InGaZnO4 (amorphous, low density, 5.24 g/cm³), Zn atom (neighbours O at 1.89, 1.90, 1.98 and 2.25 Å; nearest metal Ga at 2.70 Å; 4.62 Å from the defect) at an O vacancy (charge +1; the missing O was bonded to 1 In, 1 Ga and 1 Zn; nearest metals Ga at 1.5 Å, Zn at 2.0 Å, In at 2.4 Å, Zn at 3.0 Å and In at 3.6 Å)
functional: HSE06 on r2SCAN geometries
remark: not checked against measurements; a learned potential made the glass; the isotropic part lacks core polarization; this form is never the stable one in HSE06
isotropic ⁶⁷Zn hyperfine coupling: 20.9 MHz
principal ⁶⁷Zn hyperfine value (smallest in size): 19.9 MHz
principal ⁶⁷Zn hyperfine value (middle in size): 20.2 MHz
principal ⁶⁷Zn hyperfine value (largest in size): 22.7 MHz